At the DFT-HSE06 level, trigonal RbScHgBr6 [P312] shows a calculated energy gap of 3.18 eV.
According to DFT-HSE06, the (1 0 0) orthorhombic In3Ga2PSb4 surface [Imm2] (4.4 Å film) has a calculated energy gap of 1.33 eV.
At the r2SCAN+D3(BJ)+SOC level, tetragonal Hf2NbAg [P4/mmm] (remark: doubtful: it includes the strain energy of another functional's geometry) shows a formation energy from the elements of 0.01 eV/atom.
According to rVV10, a neutral S vacancy (V_S) (site 2 of 3) in trigonal TaPt2S3Se3 [P3m1] (36-atom cell, from the pure elements) has an energy of formation of 1.81 eV.
According to HISS, the (11-20) surface of LiAgC2 [P-6m2] (3.8 Å film) has a CBM depth below vacuum of 3.20 eV.
At the DFT-PBEsol level, the (100) surface of Ca2ZnNAs [P21/m] (12.7 Å film) shows a surface energy per unit area of 0.77 J/m^2.
According to DFT-PBEsol, monoclinic Fr2SbAs2 [C2/m] has a volume per atom of 43.1 Å³/atom.
According to DFT-PBEsol, monoclinic SrPt4Sb4P2 [Cc] has a volume per atom of 21.6 Å³/atom.
According to DFT-r2SCAN, a neutral B vacancy in Co4B6O13 [I-43m] (46-atom cell) (remark: not the ground state) has an average nearest-neighbor outward relaxation at the defect site of 0.203 angstrom and a maximum change in position of a host atom of 0.218 angstrom.
At the DFT-HSE06 level, the (100) surface of TiNi5Cu2 [I4/mmm] (3.6 Å film) shows an E_vac − EF of 4.63 eV.
According to DFT-r2SCAN, a neutral N vacancy (V_N) in orthorhombic Al2NP [Pmn2_1] (32-atom cell) has a net μ_spin per cell of 1 Bohr magnetons and a maximum atom-resolved spin moment of 0.059 Bohr magnetons.
According to PBEsol+DMFT, orthorhombic Cr3CN [Cmcm] has a largest local d moment surviving at long times in the paramagnet of 0.363 Bohr magnetons and a max. instantaneous d moment of 1.979 Bohr magnetons.